First-principles data

## Cs2CdF4 in I4/mmm
r2SCAN+rVV10 results
computed electronic band gap: 4.8 eV